formula, space group, case, method, result
BeAs2, P21/c, "neutral arsenic self-interstitial (As_i), 48-atom cell", DFT-LDA, total magnetic moment per cell 1 μ_B; largest local spin magnetic moment μ_spin 0.254 μ_B
A15 V3Au, Pm-3n, "antimony substituting for gold (Sb_Au), 25% Sb", DFT (r2SCAN), a-axis length 4.857 angstrom; average distance from the impurity site to the 12 nearest atoms 2.686 angstrom; relative variation of the volume per atom 1.064 %